We ran r2SCAN with semicore states on an O atom (bonded to 3 In and 1 Zn at 2.14 to 2.22 Å) in amorphous indium zinc oxide with an atomic In:Zn ratio of 5:1 (quenched sample no. 2, free of defects) (remark: such values missed their lab check; a learned potential made the glass) and found that its quadrupole coupling C_Q of ¹⁷O is 1.83 MHz.